At the r2SCAN level, Mg2FeTi3N6 (P2/m) shows a bulk modulus K of 222 GPa. At the PBEsol level, La3Pd20Ge6 (Fm-3m) shows a bulk modulus K of 155 GPa. At the r2SCAN+rVV10 level, Tl$_2$CuVSe$_4$ (#5) shows a bulk modulus K of 28 GPa. At the r2SCAN level, ordered Hf$_{0.75}$Zr$_{0.25}$C (#166) shows a bulk modulus K of 242 GPa.